Calculated properties

At the DD-PBE0 on HSE06 geometries level, the nitrogen-vacancy pair (N<sub>O</sub>–V<sub>Zn</sub>) in wurtzite ZnO in P6<sub>3</sub>mc (charge 0, spin 1/2, about C1 symmetry, nucleus: Zn with 4 O at 1.94 to 2.06 Å, 2.89 Å from the atom with the most spin) (remark: this charge is never the stable one) shows a ⁶⁷Zn electric quadrupole coupling e²qQ/h of 20.8 MHz and a net spin within the atom's Voronoi cell of 0.004 electrons.